Simulation summary

Task: estimate the r²SCAN+rVV10 result for In3SbP3As (Amm2, orthorhombic).
Answer: energy of formation -0.12 eV/atom

Q: What does DFT (PBEsol) give for CaO2 (Immm)?
A: The lowest optical phonon at the zone centre (negative if imaginary) is 222.7 cm⁻¹, the mean lattice thermal conductivity at 300 K is 10.59 W/(m K) and the mean lattice thermal conductivity at 300 K with a single isotope of each element is 10.67 W/(m K).

Task: estimate the HSE06 hybrid DFT result for lanthanum zirconate (C2/m, monoclinic).
Answer: calculated smallest direct gap 5.765 eV

Q: What does PET-OMat-S (machine-learned potential) give for MnGaP2O8 (C2, monoclinic) (keeping the AlGaP2O8 lattice)?
A: The lowest optical phonon at the zone centre (negative if imaginary) is 48.59 cm⁻¹.

Q: What does PET-OMat-S (machine-learned potential) give for InGa3BSb5 (R3m, rhombohedral)?
A: The energy of formation is 0.10 eV/atom.

Task: estimate the r²SCAN+rVV10 result for TiO (P-6m2).
Answer: density of states within about 0.2 eV of the Fermi level 0.029 states/eV per atom

Task: estimate the rSCAN result for SrPbCl4 (P4/mmm, tetragonal).
Answer: energy of formation -2.10 eV/atom

Q: What does r2SCAN meta-GGA give for Cs2BaH4 (I4/mmm)?
A: The lowest optical phonon at the zone centre (negative if imaginary) is -92.30 cm⁻¹, the mean electronic relative permittivity is 2.891, the long-wavelength refractive index (mean over directions) is 1.700 and the birefringence (extraordinary less ordinary index) is 0.016.

Q: What does r2SCAN meta-GGA give for NaIn2GaBr4 (P2/m, monoclinic)?
A: The energy of formation is -1.01 eV/atom.

Task: estimate the OFR2 result for Sc3C2 (P-3m1, trigonal).
Answer: calculated band gap 0.00 eV

Q: What does PET-MAD-S 1.6 (machine-learned potential) give for YRhH6 (R-3m, rhombohedral)?
A: The bulk modulus is 70 GPa.

Task: estimate the DFT (PBEsol) result for ordered In0.2Al0.8P (I-4, tetragonal).
Answer: transverse speed of sound in a polycrystal 3.817 km/s and elastic Debye temperature 456.6 K

Task: estimate the DFT (PBEsol) result for LaBiO2Cl2 (P4mm, tetragonal).
Answer: long-wavelength refractive index (mean over directions) 2.328 and birefringence (extraordinary less ordinary index) -0.124

Q: What does PET-OMat-S (machine-learned potential) give for Pt5Rh (P4/mmm, tetragonal) (remark: without LO-TO splitting)?
A: The top optical phonon is 201 cm-1.

Task: estimate the DFT-LDA result for ordered In0.5Ga0.5Te (Cm, monoclinic).
Answer: energy of formation -0.23 eV/atom

Q: What does SCAN give for HfTe (P-6m2, hexagonal)?
A: The density of states within about 0.2 eV of the Fermi level is 0.120 states/eV per atom.

Task: estimate the DFT (PBEsol) result for MgCdZnTe3 (Cm, monoclinic) (remark: without LO-TO splitting).
Answer: top optical phonon 255 cm-1

Q: What does HISS give for Al3N2P (I-4m2, tetragonal)?
A: The lowest optical phonon at the zone centre (negative if imaginary) is 196.6 cm⁻¹.

Task: estimate the MS-PBEl result for VTi2SiC4 (P3m1, trigonal).
Answer: density of states within about 0.2 eV of the Fermi level 0.285 states/eV per atom

Q: What does HSE06 hybrid DFT give for SrLi2SiSSe3 (Cm, monoclinic)?
A: The mean electron mass is 0.40 m_e.

Task: estimate the optB88-vdW result for Sr2Pb4Te5S (C2/m, monoclinic).
Answer: volume 35.5 Å³/atom

Task: estimate the DFT (PBEsol) result for ScAgSSe (R-3m) (remark: without LO-TO splitting).
Answer: top optical phonon 306 cm-1

Task: estimate the SevenNet-0 (machine-learned potential) result for ordered Rb2Te0.5Se0.5 (P4/mmm, tetragonal).
Answer: elastic constant C44 4.26 GPa, Poisson's ratio (Hill average) 0.323, longitudinal speed of sound in a polycrystal 2.464 km/s, transverse speed of sound in a polycrystal 1.261 km/s and elastic Debye temperature 115.1 K

Q: What does SevenNet-0 (machine-learned potential) give for L21 Co2FeAl ((001) plane strained biaxially by -2%)?
A: The lowest optical phonon at the zone centre (negative if imaginary) is 178.3 cm⁻¹.